{"compound": "tetragonal Co1 Cu1 Ni4", "space_group": "#123", "method": "DFT (r2SCAN)", "3d orbital population per Co atom (occupied states)": 7.7, "centroid of the occupied Co 3d PDOS (E_F = 0) [eV]": -2.90, "3d orbital population per Ni atom (occupied states)": 8.8, "centroid of the occupied Ni 3d PDOS (E_F = 0) [eV]": -2.19, "3d orbital population per Cu atom (occupied states)": 9.7, "centroid of the occupied Cu 3d PDOS (E_F = 0) [eV]": -3.04}
{"compound": "rhombohedral Ga2 Sc3 Zn7", "space_group": "#166", "method": "DFT (r2SCAN)", "density of states at the Fermi energy [per eV per atom]": 0.60}